Within RPBE on rescaled r²SCAN geometries (VASP), Bi solute atom at an Au lattice site, coherent TB on (111), in Au (Fm-3m) (relative to its site in the bulk) (remark: not checked against measurements) is found to have an E_site at d = 0.0 Å from the fault center (hexagonal layer) of -0.058 eV and a site energy ΔE in a cubic (ABC) stacking environment, 2.4 Å from the central plane of the planar defect of -0.033 eV.
diffusion of the Si vacancy along the coincidence interface of B20 CoSi(001) with TiN(001) (matched at 4:9 surface cells, rotated by 0°, TiN strained by -2.4% and -2.4%) was studied in GGA-PBEsol (remark: the same calculation in r2SCAN missed its lab check; an idealized interface; not relaxed in its magnetic state; the interface was relaxed in a higher electronic state), where its Em along [100] equals 1.64 eV, its Em along [010] equals 1.39 eV, its excess migration barrier over bulk for the easiest direction equals 0.36 eV and its migration barrier in the easiest direction minus the bulk's, plus the segregation energy equals -1.08 eV.
a polar o-phase (Pca21) ZrO2 (110) film with 8 layers of metal ions and vacuum on both sides (polar axis c, with 3 HF taken up on each face per 37 Å² cell) was studied in r²SCAN+rVV10 (remark: not checked against measurements; sensitive to the arrangement of H; the k-mesh can miss a band edge), where its χ (bulk CBM, two-surface average) equals 3.49 eV.
the reaction PtF5(g) → PtF4(g) + F(g) was studied in B2GP-PLYP-D3(BJ)//ωB97X-D3(BJ) (remark: not checked against measurements), where its bond dissociation energy at 0 K equals 1.31 eV.
Within scalar-relativistic ωB97M-V, an isolated pair of neutral Co and Kr atoms (lowest electronic state found, relative to the separate atoms) (remark: not checked against measurements) is found to have a pair interaction energy at an interatomic distance of 2 Å of 1.898 eV, a pair interaction energy at an interatomic distance of 2.2 Å of 1.085 eV, a pair interaction energy at an interatomic distance of 2.4 Å of 0.710 eV, a pair interaction energy at an interatomic distance of 2.6 Å of 0.547 eV and a pair interaction energy at an interatomic distance of 2.8 Å of 0.351 eV.
thermally activated (plasma-free) ALD of TaSi2 on TaSi2(10-12) with Si termination, exposures in the order TaBr5, Si2Cl6, H2 (doses: 10 Pa for 2 s then 100 Pa for 10 s then 100 Pa for 10 s, with 5 s purges) was studied in a mean-field microkinetic model on optB88-vdW//rev-vdW-DF2 (worse than guessing on published processes) (remark: this model missed its lab check; some by-products' volatility is assumed; no growth of TaSi2; that may be false, as this functional puts deposition too far uphill), where its net areal density of Si atoms added per cycle at 300 °C equals -0.18 atoms/nm² and its net areal density of Ta atoms added per cycle at 300 °C equals -0.091 atoms/nm².
interstitial O in amorphous In-Ga-Zn oxide (In:Ga:Zn = 10:1:1) (at a site where it rests at charge 0 as a peroxide ion, with O bonded to In at 2.09 Å, In at 2.24 Å, and O bonded to Zn at 2.06 Å, In at 2.14 Å) was studied in DD-PBE0 (remark: a learned potential made the glass; not checked against measurements, and a related check on crystals missed; one site in one model), where its transition level ε(0/2−) measured down from the CBM equals 1.06 eV and its transition level ε(0/2−) measured from the VBM equals 1.79 eV.
Within rev-vdW-DF2, the surface reaction CH2NH2(a) → CH2(a) + NH2(a) over Si-terminated PtSi(011) (axes b < a < c) (remark: not checked against measurements) is found to have a reaction energy at infinite separation of the adsorbed species of -0.38 eV.
Within transition-state theory on r²SCAN-D4//PBE0-D3(BJ) with Lindemann falloff, the gas-phase reaction HiPr-amd → CH3CH(CH3)NHC(CH3)NH + CH3CHCH2 (HiPr-amd: N,N'-diisopropylacetamidine) (remark: the same calculation in ωB97M-V missed its lab check on main-group rates) is found to have a log10 k(T, p) in s⁻¹ for T = 300 °C, p = 100 Pa, bath gas N2 of -9.8.
Within a collision-limit estimate on r²SCAN-D4//PBE0-D3(BJ), the gas-phase reaction Ba(acac)2 → Ba(acac) + acac (acac: acetylacetonato) (remark: not checked against measurements) is found to have a log10 of the upper limit to the high-pressure-limit rate constant (s⁻¹) at 200 °C of -31.1, a log10 of the upper limit to the high-pressure-limit rate constant (s⁻¹) at 300 °C of -22.1 and a log10 of the upper limit to the high-pressure-limit rate constant (s⁻¹) at 400 °C of -15.8.
Within harmonic transition-state theory on rev-vdW-DF2, SiH2(ads) → SiH(ads) + H(ads) on the Co(0001) surface (remark: this method missed its lab check on barriers; no saddle was found on the path) is found to have a log₁₀ of the forward rate constant kf (s⁻¹) at 200 °C of 8.5, a log₁₀ of the forward rate constant kf (s⁻¹) at 300 °C of 9.5, a log₁₀ of the forward rate constant kf (s⁻¹) at 400 °C of 10.2 and a log10(k_rev/s⁻¹) at 300 °C, per site at unit coverages of 7.8.
a C dangling bond (backed by three C, a C on a Si site of the top layer) near the interface of SiO2 on the polar faces of 4H-SiC (model 4) (0.9 Å into the 4H-SiC from interface 1, the Si face, (0001), of 4H-SiC against SiO2, total charge 0, reaction: C• + H2O → C-OH + H) was studied in HSE (remark: one path at one site in one model; not checked against measurements), where its forward energy barrier equals 2.40 eV, its reverse activation energy equals 0.87 eV and its ΔE_rxn equals 1.53 eV.
thermal-mode ALD Mo on Mo(321) (precursor: MoF6, co-reactant: H2O) (doses: 10 Pa for 2 s then 100 Pa for 10 s, with 5 s purges) was studied in a mean-field microkinetic model on RPBE//rev-vdW-DF2 (worse than guessing on published processes) (remark: this model missed its lab check; every site acts as a step edge in the model; saturation is unsure, as dense layers rebuild the surface; no growth of Mo, with solid MoF3 favoured; that may be false, as this functional puts deposition too far uphill), where its net areal density of Mo atoms added per cycle at 100 °C equals 0.00 atoms/nm².
Within r²SCAN, Zr at the coincidence interface of Cu(111) with N-terminated TiN(111) (substituting on the most open Cu site, one solute atom per 0.66 nm², matched at 4:3 surface cells, rotated by 30°, TiN strained by -2.4% and -2.4%) (remark: not checked against measurements; an idealized interface, with no sites tried inside the TiN; the two sides sheared, so it depends on the coverage) is found to have an energy of the segregated solute minus that of the solute on a substitutional site in bulk Cu of 0.04 eV.
the gas-phase dissociative electron attachment e⁻ + AlMeCl2 → AlMeCl⁻ + Cl was studied in B2GP-PLYP-D3(BJ)//ωB97X-D3(BJ) (remark: not checked against measurements), where its minimum energy thermochemically required for the reaction at 0 K equals 3.61 eV.
A free-standing 0.59 nm diameter [100] nanowire of IrAl (Pm-3m) (6 atoms per repeat, as Al3Ir3) was studied in r²SCAN (remark: this method missed its lab check on elements' work functions; magnetic here, unlike the bulk, perhaps spuriously), where its workfunction ϕ equals 4.47 eV.
the surface reaction C2H5(ads) + O(ads) → CH3CH(ads) + OH(ads) on Ir(111) was studied in harmonic transition-state theory on optB88-vdW//rev-vdW-DF2 (remark: the same calculation in rev-vdW-DF2 missed its lab check on barriers), where its log10 of the forward rate coefficient in s⁻¹ per surface site at 200 °C, for unit coverages of the reactants equals 1.1, its log10 of the forward rate coefficient in s⁻¹ per surface site at 300 °C, for unit coverages of the reactants equals 3.2, its log10 of the forward rate coefficient in s⁻¹ per surface site at 400 °C, for unit coverages of the reactants equals 4.6 and its log10(k_rev/s⁻¹) at 300 °C, per site at unit coverages equals 4.7.
Within rev-vdW-DF2, the reaction Al(C2H5)3* → Al(C2H5)2* + C2H5* on Al-terminated θ-CuAl2(001) precovered with 15.7 Al per nm² (1.46 nm² cell) (remark: this method missed its lab check on clean surfaces' barriers; the surface itself rearranges; no saddle, as the path falls straight to the products) is found to have a maximum energy along the proposed reaction path, relative to the adsorbed reactant of 0.05 eV and an Ea,app along the proposed path (gas-phase reactant as reference) of -1.11 eV.
Within ωB97M-V//r²SCAN+rVV10, SiH2Cl2/Si0.5Ge0.5(100)-p(2×2), bare surface, buckled dimers (coverage 0.82 per nm², intact) (remark: the same calculation in r2SCAN+rVV10 missed its lab check; one random arrangement of the alloy; at best metastable, as a reacted form is lower in r2SCAN+rVV10) is found to have an E_slab+ads − E_slab − E_ads,free of -0.60 eV.
Within r²SCAN, an In atom (neighbours O at 2.05, 2.06, 2.08 and 2.08 Å; nearest metal Zn at 3.00 Å; 2.4 Å from the defect) at an O vacancy (charge +2; the missing O was bonded to 1 In and 2 Zn; nearest metals Zn at 1.9 Å, Zn at 2.3 Å, In at 2.4 Å, Zn at 3.3 Å and In at 3.3 Å) in a-InGaZnO4 cooled at a rate of 270 × 10¹² K/s (remark: such values missed their lab check, which had only other elements; a learned potential made the glass) is found to have a ¹¹⁵In quadrupole coupling C_Q (eQV_zz/h) of 504 MHz and a η (EFG) of 0.46.
tetragonal (P42/nmc) Hf0.5Zr0.5O2 with La on 3.12% of the cation sites and Ta on 3.12% of the cation sites (stress-free, one quasi-random Hf15Zr15LaTaO64 cell) was studied in HSE (remark: not checked against measurements), where its mean electronic dielectric constant equals 4.60.
Within transition-state theory on RPBE//r²SCAN+rVV10, the reaction C (second layer) + Si (top layer) → C (top layer) + Si (second layer) (direct exchange between the top two layers; the two bonded atoms swap places directly, with no adatom or vacancy to help) on biaxially strained Cl-covered Si(001)-(2×1), ε = +1.5% (2.44 nm² cell) (remark: not checked against measurements) is found to have a decadic logarithm of the kinetic constant for passing over the barrier, k in s⁻¹, at 400 °C of -8.2, a decadic logarithm of the kinetic constant for passing over the barrier, k in s⁻¹, at 600 °C of -3.3, a decadic logarithm of the kinetic constant for passing over the barrier, k in s⁻¹, at 800 °C of -0.2 and a decadic logarithm of the kinetic constant for passing over the barrier, k in s⁻¹, at 1000 °C of 1.9.
V_O–F complex near the a-Al2O3/a-InGaZnO4 interface (1.5 Å into the amorphous InGaZnO4 from interface 1) was studied in r²SCAN (remark: one site in one model; the carrier is trapped on other atoms nearby; not checked against measurements), where its detachment energy of fluorine as a free atom, with the charge state staying at +1 equals 5.93 eV.
A surface Ru atom (bonded to 6 Al and 4 Ru, and to Cl of the adsorbate; level with the adsorbate-free surface's top heavy atom; one of 2 alike) beside reacted ClF3 (split into Cl (on Al and Ru), F (on Al and Ru) and 2 × F (on Al)) on pristine RuAl(110) (coverage 1.00 per nm²) was studied in r²SCAN ΔSCF on r²SCAN+rVV10 geometries (remark: its lab check passed, but had no case like this; its calibration, in a metal, may not carry over; other products may be lower), where its binding energy Eb of the ruthenium 3d5/2 level with respect to the Fermi energy after calibration to one experimental line equals 278.54 eV.